DFT results

We ran PET-MAD-S 1.6 (machine-learned potential) on Hf4AlAsN2 [P-6m2] and found that its bulk modulus K is 155 GPa.

When In3GaP3Sb [No. 8] is calculated with HSE06, the calculated E_g (direct) is 0.317 eV and the reciprocal of the direction-averaged inverse hole effective mass is 0.131 m0.

We ran LDA on CsPdO6Br [No. 149] and found that its V/N is 15.6 Å^3/atom.

We ran r2SCAN on CuNb2S5O [No. 1] and found that its V/N is 21.3 Å^3/atom.

We ran PBEsol on NaSrInF6 (sodium strontium indium fluoride) [No. 149] and found that its lowest optical phonon frequency at Γ (imaginary shown as negative) is 72.31 cm⁻¹, its average high-frequency dielectric constant is 2.121, its n_avg (long-wavelength limit, mean over directions) is 1.456 and its extraordinary minus ordinary refractive index is -0.009.

We ran r2SCAN on CSi2 [No. 12] and found that its ΔE_f is 0.23 eV/atom.

When intermetallic HfCuSn [No. 216] is calculated with PBEsol, the electronic DOS in a window of about ±0.2 eV centered on the Fermi energy is 0.497 states/eV per atom, the mean magnitude of the group velocity on the Fermi surface is 5.669 10⁵ m/s, the Voigt–Reuss–Hill shear modulus is 58.50 GPa, the Hill-averaged Young's modulus is 151.2 GPa, the single-crystal elastic constant C11 is 207.8 GPa and the single-crystal elastic constant C12 is 78.50 GPa.

We ran PBEsol on Rb4KH5 [R-3m] (remark: without LO-TO splitting) and found that its ω_max(Γ) is 739 cm⁻¹.

We ran PBEsol on indium orthoarsenate [No. 65] (remark: without LO-TO splitting) and found that its ω_max(Γ) is 770 cm⁻¹.

We ran rVV10 on Ge2InSbSe5 [No. 160] (with the lattice vectors of Ge2BiSbSe5) (remark: without LO-TO splitting) and found that its ω_max(Γ) is 202 cm⁻¹.

We ran r2SCAN+D3(BJ) on lithium hexachlorozirconate [No. 148] and found that its V/N is 22.4 Å^3/atom.

We ran PBEsol on MoN2 [P63/mmc] (at 15 GPa) and found that its calculated E_g (direct) is 1.426 eV.

When Cs4K2Rb2SeS3 [Fmm2] is calculated with r2SCAN, the ΔE_f is -1.23 eV/atom.

When tetragonal yttrium dicarbide [No. 139] (+2% biaxial strain parallel to (001), zero out-of-plane strain) is calculated with r2SCAN (remark: without LO-TO splitting), the ω_max(Γ) is 1682 cm⁻¹.

When HfV2O4 (hafnium vanadium oxide) [No. 141] is calculated with LDA, the magnetization M is 0.00 μB/atom.

We ran PET-OMat-S (machine-learned potential) on Ti6AgGe (titanium silver germanide) [No. 187] and found that its lowest optical phonon frequency at Γ (imaginary shown as negative) is 120.8 cm⁻¹.